(101) α-cristobalite SiO2 bearing 4.9 NH2 groups per nm², etch step (*O)3Si(NH2) + HF(g) + HF(g) → (*O)3SiF + HF(g) + NH3(g) (HF replacing NH2, with a second HF as the proton's relay), 1.63 nm² cell by transition-state theory on r2SCAN+rVV10 (remark: this method missed its lab check on barriers; the products lie above the transition state; the surface is metastable, as it has a lower form) → log10 of the rate constant of crossing the barrier in s⁻¹ (from the adsorbed state, 25 °C) 1.4, log10 of the rate constant of crossing the barrier in s⁻¹ (from the adsorbed state, 250 °C) 6.5, log10 of the rate constant of crossing the barrier in s⁻¹ (from the adsorbed state, 600 °C) 9.2
(2×1)-reconstructed Ge(100) surface with each dimer atom capped by a single H, etch step (*Ge)GeCl3 → *GeCl + GeCl2(g) (GeCl2 leaving; once the site has reacted with 2 HCl), 1.28 nm² cell by transition-state theory on r2SCAN+rVV10 (remark: this method missed its lab check on barriers; the products lie above the transition state) → log10 of the rate constant of crossing the barrier in s⁻¹ (25 °C) -0.4, log10 of the rate constant of crossing the barrier in s⁻¹ (250 °C) 5.6, log10 of the rate constant of crossing the barrier in s⁻¹ (600 °C) 8.7